Computed values

Compound & Symmetry & Case & Theory & Result \\
\hline
Al3As2P & P3m1 & - & GGA-PBEsol & m$_{h}$* (harmonic average over directions) 0.264 m0 \\
Hf4Nb & P-3m1 & at 0.5 GPa & r2SCAN meta-GGA & N(E) within ~0.2 eV of E$_{F}$ 0.748 states/eV per atom \\